Simulation summary

crystal; space group; functional; average DOS within approximately ±0.2 eV of the Fermi level [states/eV per atom]; spin polarization near the Fermi level [%]; maximum local spin moment [μ_B]
RuFe2Ni; P4/mmm, no. 123; SCAN; 1.073; -39.14; 3.183